{"formula": "CuNb6AsP", "sg": "P-6", "xc": "PBEsol", "calculated density [g/cc]": 8.327, "average nearest-neighbor distance [angstrom]": 2.547, "cell length a [angstrom]": 6.948, "c-axis lattice parameter [angstrom]": 3.467, "mean bond length at the P site for 9-fold coordination [angstrom]": 2.581, "mean bond length at the As site for 9-fold coordination [angstrom]": 2.795}
{"formula": "CuNaRbSb", "sg": "P21/m", "xc": "PBEsol", "calculated density [g/cc]": 4.266, "average nearest-neighbor distance [angstrom]": 2.888, "cell length a [angstrom]": 5.677, "unit-cell parameter b [angstrom]": 5.506, "c-axis lattice parameter [angstrom]": 7.841, "conventional unit cell angle β [degrees]": 111.1}
{"formula": "Os5Ru4As6", "sg": "R3", "xc": "r2SCAN", "calculated density [g/cc]": 13.00, "average nearest-neighbor distance [angstrom]": 2.431, "cell length a [angstrom]": 6.906, "c-axis lattice parameter [angstrom]": 16.75, "mean bond length at the Ru site for 4-fold coordination [angstrom]": 2.402, "mean bond length at the Os site for 4-fold coordination [angstrom]": 2.534}
{"formula": "Co5Rh3Ru", "sg": "Fmm2", "xc": "r2SCAN", "calculated density [g/cc]": 10.37, "average nearest-neighbor distance [angstrom]": 2.555, "cell length a [angstrom]": 3.610, "unit-cell parameter b [angstrom]": 11.16, "c-axis lattice parameter [angstrom]": 11.19, "mean bond length at the Rh site for 12-fold coordination [angstrom]": 2.618}
{"formula": "TaIrCuNi3", "sg": "R3m", "xc": "r2SCAN", "calculated density [g/cc]": 14.05, "average nearest-neighbor distance [angstrom]": 2.462, "cell length a [angstrom]": 4.684, "c-axis lattice parameter [angstrom]": 11.44, "mean bond length at the Cu site for 6-fold coordination [angstrom]": 2.337, "mean bond length at the Ni site for 6-fold coordination [angstrom]": 2.340}
{"formula": "TiHfFeLiO6", "sg": "R3", "xc": "HSE06", "calculated density [g/cc]": 5.988, "average nearest-neighbor distance [angstrom]": 1.941, "cell length a [angstrom]": 5.171, "c-axis lattice parameter [angstrom]": 13.84, "mean bond length at the Ti site for 3-fold coordination [angstrom]": 1.852, "mean bond length at the Hf site for 3-fold coordination [angstrom]": 2.022}
{"formula": "Au2VNb3", "sg": "Amm2", "xc": "r2SCAN", "calculated density [g/cc]": 11.87, "average nearest-neighbor distance [angstrom]": 2.762, "cell length a [angstrom]": 3.546, "unit-cell parameter b [angstrom]": 4.234, "c-axis lattice parameter [angstrom]": 13.49, "mean bond length at the Nb site for 12-fold coordination [angstrom]": 2.904}
{"formula": "Bi4Ag4Pb3Ca", "sg": "Cm", "xc": "PBEsol", "calculated density [g/cc]": 10.03, "average nearest-neighbor distance [angstrom]": 2.983, "cell length a [angstrom]": 17.48, "unit-cell parameter b [angstrom]": 4.930, "c-axis lattice parameter [angstrom]": 8.476, "conventional unit cell angle β [degrees]": 118.9}
{"formula": "CsKAs3", "sg": "Fmmm", "xc": "HSE06", "calculated density [g/cc]": 3.555, "average nearest-neighbor distance [angstrom]": 2.887, "cell length a [angstrom]": 8.902, "unit-cell parameter b [angstrom]": 10.14, "c-axis lattice parameter [angstrom]": 16.43, "mean bond length at the K site for 10-fold coordination [angstrom]": 3.562}
{"formula": "Ga3IrZrHf", "sg": "R3m", "xc": "r2SCAN", "calculated density [g/cc]": 11.22, "average nearest-neighbor distance [angstrom]": 2.725, "mean bond length at the Hf site for 16-fold coordination [angstrom]": 3.082, "mean bond length at the Zr site for 16-fold coordination [angstrom]": 3.082}
{"formula": "In2Ti5Ta", "sg": "I4/mmm", "xc": "r2SCAN", "calculated density [g/cc]": 7.414, "average nearest-neighbor distance [angstrom]": 2.834, "cell length a [angstrom]": 4.709, "c-axis lattice parameter [angstrom]": 13.13, "mean bond length at the Ti site for 8-fold coordination [angstrom]": 2.857, "mean bond length at the Ta site for 8-fold coordination [angstrom]": 2.798}
{"formula": "Nb7Hf2C6", "sg": "P1", "xc": "PBEsol", "calculated density [g/cc]": 9.170, "average nearest-neighbor distance [angstrom]": 2.176, "cell length a [angstrom]": 5.482, "unit-cell parameter b [angstrom]": 5.485, "c-axis lattice parameter [angstrom]": 7.722, "mean bond length at the Hf site for 3-fold coordination [angstrom]": 2.247}